Calculated properties

compound  space group  case  method  calculated band gap [eV]
RbLiS  P4/nmm  (100) surface, 6.5 Å film  DFT-PBE  2.12